Calculated properties

Experimentally, AlAs (F-43m) has a zone-centre LO phonon of 404 cm⁻¹ (300 K). Calculations on WZ AlAs with DFT (r2SCAN) yield an ω_LO,max of 398 cm^-1. With DFT (r2SCAN), we obtain for SrCa₃Sn₂ (space group Pmc2₁) an ω_LO,max of 207 cm^-1.